r2SCAN run on monoclinic ordered Hf2.5Zr0.5C2 (C2/m), (100) surface plane finished: ΔE_F* (r2SCAN) = -2.755 eV
r2SCAN run on monoclinic C6Ta5Zr (C2/m), (10-1) surface plane finished: ΔE_F* (r2SCAN) = -1.767 eV